DFT results

compound & symmetry & method & volume [Å3/atom] \\
\hline
UTaN3 & Cmcm & DFT (r2SCAN) & 12.0 \\